First-principles data

[HSE06] trigonal FOY, interstitial N atom (remark: the guest may have taken a host atom's site): distance from the N atom to its nearest neighbour, Y (charge -3) = 2.17 Å